First-principles data

compound & symmetry & theory & remark & result \\
\hline
SrCO3 & R3m & LDA & - & hole mass (harmonic mean over directions) 1.697 m_e \\
HgCd3STe3 & R3m & OFR2 & - & energy of formation -0.43 eV per atom \\
hexagonal CuIn & P6₃/mmc & r2SCAN & - & energy of formation 0.01 eV per atom \\
trigonal NbW₂AlN₄ & P3m1 & PET-OMat-S (machine-learned potential) & doubtful: the cell is unstable against strain in DFT & elastic constant C44 12.30 GPa; Poisson's ratio (Hill average) 0.431 \\
hexagonal perovskite CsVCl₃ & - & r2SCAN & not the ground state; without LO-TO splitting & top optical phonon 327 cm⁻¹ \\
monoclinic Sr₂Ca₄Te₃Se₃ & C2/m & AM05 & doubtful: it includes the strain energy of another functional's geometry & energy of formation -1.80 eV per atom \\
trigonal Na₃Ta₂BiO₉ & P3̄m1 & PBEsol & - & mean electron mass 0.46 electron masses \\
orthorhombic Hf₂SiGe & Pmn2₁ & AM05 & - & density of states within about 0.4 eV of the Fermi level 0.263 states/eV per atom; energy of mixing from HfSi and HfGe in the Pnma structure 12.84 meV/atom \\